When the formation of HCO* and OH* from HCOOH* on ruthenium (10-15) precovered with C2H5 at an areal density of 5.9 × 10¹⁴ cm⁻² (slab cell with a surface area of 1.35 nm²) is calculated with harmonic transition-state theory on rev-vdW-DF2 (remark: this method missed its lab check on clean surfaces' barriers; the layer rearranges into a higher form than its reference, and a lower one may exist; the layer rearranges into a lower form than its reference; the layer has a lower arrangement that the search missed; the barrier may be too high, as the path starts above the reactants' lowest state; the search may have missed a lower arrangement of the layer), the log10 of the backward rate constant in s⁻¹ (300 °C, per site at unit coverages) is 0.2.
We ran harmonic transition-state theory on RPBE//rev-vdW-DF2 on OH* → H* + O* on NiSi(111) (Ni/Si-terminated) with 13.0 O/nm² preadsorbed (slab cell with a surface area of 1.16 nm²) (remark: the surface itself rearranges; the layer rearranges into a lower form than its reference; an adsorbed state may be short-lived; the layer has a lower arrangement that the search missed; may include a further rebuilding of the surface; may be too fast, as any rise to the separated fragments isn't counted) and found that its log10 of the backward rate constant in s⁻¹ (300 °C, per site at unit coverages) is 5.0.
We ran harmonic transition-state theory on optB88-vdW//rev-vdW-DF2 on the reaction N2H4* + F* → NH2NH* + HF* on Rh(111) precovered with 9.9 F per nm² (1.01 nm² cell) (remark: the same calculation in rev-vdW-DF2 missed its lab check on clean surfaces' barriers; an adsorbed state may be short-lived) and found that its log10 of the backward rate constant in s⁻¹ (300 °C, per site at unit coverages) is 7.0.
When the reaction MoHCp(CO)3* + O* → MoH(cyclo[CCHCHCHCH])(CO)3* + OH* on Mo(110) is calculated with harmonic transition-state theory on optB88-vdW//rev-vdW-DF2 (remark: the same calculation in rev-vdW-DF2 missed its lab check on barriers; an adsorbate's ring lies on the surface, and has nearly left its metal; a much lower path may exist), the log10 of the backward rate constant in s⁻¹ (300 °C, per site at unit coverages) is -3.6.
We ran harmonic transition-state theory on rev-vdW-DF2 on ligand loss from adsorbed Ir(cyclo[C(CH2)CHCHCHCH])(chd) to give Ir(chd)* and cyclo[C(CH2)CHCHCHCH]* on Ir(100) (chd: 1,3-cyclohexadiene) (remark: this method missed its lab check on barriers; the barrier may be far too high, as the path may not begin at the reactant's lowest pose) and found that its log10 of the backward rate constant in s⁻¹ (300 °C, per site at unit coverages) is -0.8.